First-principles data

PBE+D3(BJ) gives LiInS2 (Pna21) (+0.75% shear strain between [100] and [010]) a computed Eg (direct) of 2.225 eV. As measured, unstrained LiInS2 (orthorhombic, Pna21) has a band gap of 3.57 eV (direct). PBE+D3 predicts that NaLaS2 (R-3m) has a computed Eg (direct) of 2.980 eV. GLLB-SC predicts that AlB2N3 (Cmcm) has a computed Eg (direct) of 4.781 eV. DFT-LDA gives Mg2SiGeO6 (R3) a computed Eg (direct) of 3.446 eV. DFT (PBEsol) gives InKCs2I6 (Fm-3m) ((001)-plane biaxial strain: +1.2%) a computed Eg (direct) of 1.281 eV. HSE06@PBE gives CaC2-type barium peroxide ((110)-plane biaxial strain: -1%) a computed Eg (direct) of 3.937 eV. r2SCAN+rVV10 gives a free-standing 2D crystal of lithium tetraiodoaluminate a computed Eg (direct) of 2.354 eV. DFT (PBEsol) predicts that AlKSiO4 (P31c) ((0001)-plane biaxial strain: -1%) has a computed Eg (direct) of 4.598 eV. DFT-LDA predicts that GeSi7 (Pmm2) (external pressure of 2 GPa) has a computed Eg (direct) of 0.568 eV. GW (G0W0@PBE) gives barium titanate (Amm2) (under uniaxial strain of +3% in the [010] direction, other dimensions fixed) a computed Eg (direct) of 4.764 eV. As measured, unstrained BaTiO3 (tetragonal, P4mm) has a smallest direct gap of 3.05 eV (single crystal, 298 K, from k^2 extrapolation, optical absorption edge). PBE+D3(BJ)+SOC gives CdSnO2 (P4mm) (at 1.5 GPa) a computed Eg (direct) of 1.031 eV. DFT (PBE) predicts that Sc2GeSiO7 (Cm) has a computed Eg (direct) of 4.727 eV.